DFT results

Crystal; Symmetry; System; Theory; Remark; Result
face-centered cubic Al; -; vacancy-assisted diffusion of substitutional vanadium on Al sites, path: the lowest for long-range travel; r2SCAN; -; diffusion barrier 1.81 eV
GaSb; F-43m, #216; full screw dislocation, Burgers vector 1/2⟨110⟩, line along ⟨110⟩, core structure: shuffle set, in the middle of a six-membered ring, dipole array with cores 21 Å apart; r2SCAN; not checked against measurements; "dislocation core energy with the core cutoff radius set to b 0.370 eV/Å; dislocation line energy (core + elastic) 0.701 eV/Å; coefficient of ln(R/rc) in the elastic energy per unit length 0.307 eV/Å; excess volume per unit length of dislocation line 1.7 Å³/Å"
reaction Ti(N(CH3)2)2* → Ti(N(CH3)2)* + N(CH3)2* on N/Ti-terminated TiN(100); -; -; optB88-vdW//rev-vdW-DF2; the same calculation in rev-vdW-DF2 missed its lab check; barrier height from the adsorbed reactant to the transition state 2.11 eV
Ir grown pseudomorphically on clean WC(0001) with W termination; -; -; RPBE; the same calculation in r2SCAN+rVV10 missed its lab check on wetting; "ΔEf (ML 1) per atom vs. unstrained bulk metal, negative for wetting -0.91 eV; differential formation energy per atom of monolayer 2 (reference: unstrained bulk metal) 0.54 eV; differential formation energy per atom of monolayer 3 (reference: unstrained bulk metal) 0.13 eV; difference in surface energy between the 1 ML-covered and clean substrate, film atoms referenced to the bulk metal -1.99 J m⁻²; average energy per atom to desorb the whole first monolayer as free atoms 7.44 eV"
gas-phase dissociative ionization e⁻ + RhCp(SMe2) → Rh(SMe2)⁺ + Cp + 2 e⁻; -; -; ωB97M-V//ωB97X-D3(BJ); "not checked against measurements; a ground state's spin is unsure"; reaction threshold energy from thermochemistry at 0 K 9.24 eV
SiO2 on Si(001) (model 3); -; Si dangling bond (backed by three Si, a centre of the Pb family) near the interface, 0.9 Å into the Si from interface 1, total charge 0, reaction: Si• + H2 → Si-H + H; r²SCAN+rVV10 + transition-state theory with a kT/h prefactor; "one path at one site in one model; the released atom ends up bonded, not free; the same calculation in HSE06 missed its lab check"; "log10 of the forward rate constant (s⁻¹) from the ZPE-corrected barrier at 125 °C 0.3; log10 of the forward rate constant (s⁻¹) from the ZPE-corrected barrier at 400 °C 5.7; common logarithm of the zero-point-corrected back-reaction rate in s⁻¹ at 125 °C 6.8; common logarithm of the zero-point-corrected back-reaction rate in s⁻¹ at 400 °C 9.5"
F_O defect in a-In-Ga-Zn-O with a cation ratio of In:Ga:Zn = 2:2:1; -; O site, original bond lengths 1.86 Å (Ga), 2.09 Å (In), 2.23 Å (In), Fermi energy at the CBM, relative to ½F2 and ½O2; HSE06 (relaxed in HSE06); "a learned potential made the glass; not checked against measurements; one site in one model"; "E^f (q = +1) -1.02 eV; E^f (q = -1) 0.28 eV"
complexation reaction [SnF4(H2O)2] + F⁻ ⇌ [SnF5(H2O)]⁻ + H2O in aqueous solution; -; -; ωB97M-V/SMD//B3LYP-D4 with no outer waters; "this method missed its lab check; the method's mean absolute error on like measurements is 8.1 log units"; "common logarithm of the equilibrium binding constant at 25 °C 20.8; standard molar Gibbs energy of reaction at 25 °C -119.0 kJ/mol"
gas-phase dissociation SnHMe⁺ (rearranged) → SnMe + H⁺; -; -; ωB97M-V//ωB97X-D3(BJ); not checked against measurements; energy change on dissociation at 0 K 8.91 eV
Au; Fm-3m, #225; B_i; RPBE; not checked against measurements; site energy of B relative to its most favourable site, E_f − E_f,min 0.00 eV
neutral Cl atom interacting with a neutral Kr atom in vacuum; -; lowest-energy state found, zero impact parameter, as a function of c.m. collision energy; scalar-relativistic r²SCAN; not checked against measurements; "apsis of the collision at 1 eV 2.233 Å; apsis of the collision at 3 eV 1.985 Å; apsis of the collision at 10 eV 1.668 Å; apsis of the collision at 30 eV 1.358 Å; apsis of the collision at 100 eV 1.055 Å; apsis of the collision at 300 eV 0.779 Å"
bare Ru(0001); -; "RuO4 adsorbed on a full inhibitor layer of acetic acid (bound by AcOH → C2H3O2* + ½ H2; 7.6 per nm²), less one molecule per cell,, 1.57 nm² cell, gas at 10 Pa"; transition-state theory on optB88-vdW//r²SCAN+rVV10; "not checked against measurements; its electronic state is in doubt; with estimated vibrations"; log10(θ) at adsorption-desorption equilibrium for the intact molecule, 250 °C, reactions ignored 0.0
ScF3 (100) facet at its site of sixfold coordination; -; reaction Sc* + F* + HCl(g) → ScCl* + HF(g) at a top Sc atom (originally bonded to 6 F), lateral cell area of 1.62 nm²; r²SCAN+rVV10; not checked against measurements; ΔE_rxn for the ligand-uptake step 0.04 eV
O vacancy near the SiO2/strained-Si0.5Ge0.5(001) interface, strain set by Si; -; site in the amorphous SiO2 film, 0.7 Å off interface 2, CN = 2 (Si); HSE06; "one site in one model; one charge is only metastable; this method missed its lab check"; "vertical charge transition level above the Si0.5Ge0.5 VBM (charge +2 → +1) 0.06 eV; E_rel (q: +2 → +1, after the vertical transition) 0.50 eV; ΔQ = (Σ mi ΔR_i²)^½ between charge states +2 and +1 3.2 amu^½ Å"
a-InGaZnO4 (cooling rate 270 K/ps); -; "O atom (bonded to 1 In and 2 Ga; 2.26 Å from the defect) at an O vacancy (charge +2; the missing O was bonded to 3 In and 1 Ga; nearest metals In at 2.2 Å, In at 2.3 Å, Ga at 2.3 Å, In at 2.7 Å and In at 3.4 Å)"; LAK on r²SCAN geometries; "such values missed their lab check; a learned potential made the glass; the structure isn't a minimum in HSE06"; C_Q(¹⁷O) 5.42 MHz
β-Si3N4 (0001) facet functionalized with NH2 at 6.0/nm² and NH at 6.0/nm²; -; "O atom (in CH2O; bonded to C, and to Si of the surface; accepting an H bond from N) of reacted HCHO (turned into CH4NO (with NH2 from the slab, on Si)), areal coverage of 0.67 per square nanometer"; HSE06 ΔSCF on r²SCAN+rVV10 geometries; "its lab check passed, but had no case like this; other products may be lower"; O 1s BE (vs. E_vac of the adsorbate-free surface, one-point calibration to experiment) 535.54 eV
amorphous indium gallium zinc oxide with an atomic ratio of In:Ga:Zn = 10:1:1; -; "In atom (neighbours O at 2.04, 2.07, 2.13 and 2.53 Å; H at 1.84 Å; nearest metal In at 3.22 Å; 1.84 Å from the defect) at an O vacancy holding one H (charge +1; as H on metal; the missing O was bonded to 3 In and 1 Zn; nearest metals In at 2.1 Å, In at 2.2 Å, Zn at 2.4 Å, In at 2.8 Å and In at 3.4 Å)"; r²SCAN ΔSCF; "not checked against measurements; a learned potential made the glass; without the cell's charged background, about 0.2 eV higher per unit of positive charge"; In 3d XPS binding energy shift vs. the mean over In atoms in the defect-free film 0.13 eV
Si(001)-(2×1)-H surface with the in-plane lattice strained +1.5% from its unstrained value; -; neutral C atom on Si's site, 2.44 nm² slab cell; rev-vdW-DF2//r²SCAN+rVV10; r2SCAN+rVV10 missed its lab check; "layer-9-to-top-layer segregation energy, negative values favour segregation -0.93 eV; E(layer 2) − E(layer 9) -0.43 eV; segregation energy from the ninth to the third atomic layer (between the dimer rows), negative if favourable 0.45 eV; E_seg(9→3), site below a dimer row, negative = favourable -0.58 eV; segregation energy from layer 9 to layer 4 (between dimer rows), negative if favorable 0.27 eV; fourth-layer segregation energy under a dimer row, referenced to the ninth layer, negative if favourable -0.42 eV"
gas-phase reaction MoCl5(thf) → MoCl5 + THF; -; thf: tetrahydrofuran; a collision-limit estimate on r²SCAN-D4//PBE0-D3(BJ); not checked against measurements; "log₁₀ of the upper-bound high-pressure-limit rate coefficient in s⁻¹ at 200 °C 9.5; log₁₀ of the upper-bound high-pressure-limit rate coefficient in s⁻¹ at 300 °C 11.1; log₁₀ of the upper-bound high-pressure-limit rate coefficient in s⁻¹ at 400 °C 12.2"
h-BN; P6_3/mmc, #194; Al_B, at the experimental lattice parameters, charge state 0; r2SCAN; such values missed their lab check, which had only other elements; "mean B 1s BE shift vs. defect-free bulk in the initial-state approximation (6 atoms 2.7 Å from the defect centre, lower-valued of 2 groups at this distance) -0.34 eV; B 1s BE shift vs. defect-free bulk in the initial-state approximation (single atom 2.7 Å from the defect centre, higher-valued of 2 environments at this distance) 0.81 eV; average change in boron 1s binding energy from its perfect-crystal value for 2 atoms 2.8 Å from the defect center (initial-state approximation) 0.80 eV"
t-phase (P42/nmc) HfO2 with Gd and Ti dopants on 6.25% and 3.12% of the cation sites and compensating vacancies on 1.56% of the O sublattice; -; fully relaxed, single Hf29Gd2TiO63 SQS; LDA; the same calculation in r2SCAN+rVV10 missed its lab check; "mean static k value at fixed strain 38.7; lowest principal low-frequency permittivity at constant strain, electronic plus ionic 22.4; middle eigenvalue of the static dielectric tensor at fixed strain 44.5; ε_max^S (static, largest principal value) 49.1"
TaNF4_ad + H_ad → TaNF3_ad + HF_ad on TaN(10-11) (ε phase, N-terminated); -; -; harmonic transition-state theory on rev-vdW-DF2; "this method missed its lab check on barriers; a lower path, on which other bonds change too, may exist; a much lower path may exist; a reactant or product has no intact minimum"; "log10 of the forward reaction rate per site in s⁻¹ at unit coverages and 200 °C -12.6; log10 of the forward reaction rate per site in s⁻¹ at unit coverages and 300 °C -8.1; log10 of the forward reaction rate per site in s⁻¹ at unit coverages and 400 °C -4.8"
gaseous MoO2Cl(OH); -; name: chloro(hydroxo)dioxomolybdenum; ωB97M-V//ωB97X-D3(BJ); -; "contribution of molybdenum 4d atomic orbitals to the molecular orbital holding the excess electron in the relaxed anion 63 %; contribution of oxygen 2p atomic orbitals to the molecular orbital holding the excess electron in the relaxed anion 19 %; contribution of chlorine 3p atomic orbitals to the molecular orbital holding the excess electron in the relaxed anion 7 %; proportion of the added electron's orbital lying outside the occupied shells of the free atoms at the optimized anion geometry 5 %; excess-electron orbital RMS radius (optimised anion) 1.5 Å"
bare (111) surface of cubic bixbyite In2O3; -; Cl atom (bonded to 2 In of the surface) of the adsorbed product of the step HfCl4 → HfCl3* + Cl*, areal coverage of 0.56 per square nanometer; HSE06 ΔSCF on r²SCAN+rVV10 geometries; "its lab check passed, but had no case like this; the product may have lower forms"; Cl 2p3/2 BE (vs. E_vac of the adsorbate-free surface, one-point calibration to experiment) 203.51 eV
clean W(110); -; "reaction Hf(OtBu)4 → C16H35HfO4* + H* (by C-H scission; Hf(OtBu)4 = tetrakis(tert-butoxo)hafnium) at a full inhibitor layer of ethanol (bound by EtOH → C2H5O* + ½ H2; 6.7 per nm²), less one molecule per cell,, lateral cell area: 1.48 nm²"; r²SCAN+rVV10; "an unconfirmed saddle; the inhibitors move aside, over an unknown barrier; the reference layer relaxed to a lower form"; "dTS(C–H), reacting atoms 1.57 Å; dTS(H–W), reacting atoms 1.83 Å; dTS(C–W), reacting atoms 2.44 Å"
neutral Sc atom interacting with a neutral Re atom in vacuum; -; lowest-energy state found, separate α and β spatial orbitals; scalar-relativistic r²SCAN; -; "excess of α over β electrons at an interatomic distance of 0.7 Å 0.00; excess of α over β electrons at an interatomic distance of 0.8 Å 0.00; excess of α over β electrons at an interatomic distance of 0.9 Å 0.00; excess of α over β electrons at an interatomic distance of 1 Å 0.00; excess of α over β electrons at an interatomic distance of 1.1 Å 0.00; excess of α over β electrons at an interatomic distance of 1.2 Å 0.00"
wurtzite AlN with Er on 33.3% of the cation sites; -; stress-free, one quasi-random Al32Er16N48 cell, single domain; PBEsol; not checked against measurements; "piezoelectric stress coefficient e33 2.19 C/m2; piezoelectric stress coefficient e31 -0.77 C/m2; piezoelectric stress coefficient e15 -0.37 C/m2; effective thin-film piezoelectric coefficient e31,f -2.03 C/m2"
amorphous indium zinc oxide with an atomic In:Zn ratio of 1:1; -; O atom (bonded to 1 In and 2 Zn at 1.94 to 2.08 Å), defect-free quenched configuration #2; r2SCAN; "such values missed their lab check; a learned potential made the glass"; "C_Q(¹⁷O) 3.30 MHz; EFG asymmetry parameter η 0.12"
reaction HMe-amd* → Me-amd* + H* on Si-terminated IrSi(011) (axes b < a < c); -; HMe-amd: N,N'-dimethylacetamidine, Me-amd: N,N'-dimethylacetamidinate; harmonic transition-state theory on optB88-vdW//rev-vdW-DF2; the same calculation in rev-vdW-DF2 missed its lab check on barriers; "log10 of the forward rate coefficient in s⁻¹ at 200 °C 6.9; log10 of the forward rate coefficient in s⁻¹ at 300 °C 8.0; log10 of the forward rate coefficient in s⁻¹ at 400 °C 8.8; lg(k_rev/s⁻¹) at 300 °C, site-normalised, unit coverages 6.1; log10 of the reaction probability per incident gas molecule at 300 °C 0.0"
amorphous SiO2 with 4.1×10¹⁴ OH/cm²; -; "reaction [C11H19O2]* + HfCl4 → Cl* + [C11H19O2]HfCl3 at a full inhibitor layer of 2,2,6,6-tetramethyl-3,5-heptanedione (enol) (bound by Hthd + OH* → C11H19O2* + H2O; 1.4 per nm²), supercell area 1.45 nm², p_gas = 10 Pa"; transition-state theory on r²SCAN+rVV10; "not checked against measurements; an unconfirmed saddle; one patch of a glass that a learned potential made; the reference layer relaxed to a lower form; the slab has a lower form; with estimated vibrations"; "log10 of the net rate per site in s⁻¹ at 150 °C, ignoring competing reactions -16.9; log10 of the net rate per site in s⁻¹ at 250 °C, ignoring competing reactions -13.9; log10 of the net rate per site in s⁻¹ at 350 °C, ignoring competing reactions -11.8"
α-Al2O3; -; Ga_Al, +1 charge state, S = 1/2, symmetry close to C1; r²SCAN on HSE06 geometries; -; "total spin-up minus spin-down population of the Al atoms -0.02 electrons; total spin-up minus spin-down population of the Ga atoms 0.00 electrons; total spin-up minus spin-down population of the O atoms 1.02 electrons"
aqueous reaction Ga(OH)2(H2O)-OSi(OH)3 + HCl (Ga–O cleavage, Ga silicate cluster model); -; 3 extra explicit H2O, [preassociated etchant] = 1 M, via initial coordination of the entering group to the metal; ωB97M-V/C-PCM//B3LYP-D4; "this method missed its lab check; in ωB97M-V/SMD it lies below a neighboring minimum, so is no barrier from that side; includes the metal's uptake of water; the metal may hold too few waters; forms with a further bridge, which can be much lower, were left out"; free energy of the hydrogen-transfer transition state TS2 with respect to the isolated reactants at 25 °C -32.2 kJ/mol